We ran RPBE//rev-vdW-DF2 on the reaction CH3CH2CH2CH* → CH3CH2CH2C* + H* on Mo(110) and found that its activation energy from the adsorbed reactant is 0.17 eV.